Within PBEsol, lanthanum gallium selenide (LaGaSe2) (P21) is found to have a mean atomic volume of 24.0 Å^3/atom.
Within PET-MAD-S 1.6 (machine-learned potential), niobium vanadium carbide (NbV2C) (Cmcm) is found to have a mean atomic volume of 11.9 Å^3/atom.
Na4Be4AsP3 (Imm2) was studied in LDA, where its mean atomic volume equals 16.6 Å^3/atom.
Within PBEsol, strontium gallium selenide (SrGa4Se7) (C2/c) is found to have a mean atomic volume of 27.6 Å^3/atom.